Simulation summary

When interstitial Zr diffusion in 4H-SiC (neutral, unpaired electrons: 2) is calculated with RPA+ on HSE06's orbitals (remark: If the spin changes on the way, to 0 unpaired electrons, the barrier in r2SCAN could be as low as 1.45 eV; If the spin changes on the way, to 0 unpaired electrons, the barrier in HSE06 could be as low as 1.50 eV; this method missed its lab check), the (0 0 1) in-plane migration barrier is 2.08 eV.